Crystal & measured & Functional & Γ-point TO mode frequency [1/cm] \\
\hline
cadmium telluride (CdTe) & zone-centre TO phonon 147 cm⁻¹ (zinc-blende, 80 K, Raman scattering) & HSE06+D3 & 150 \\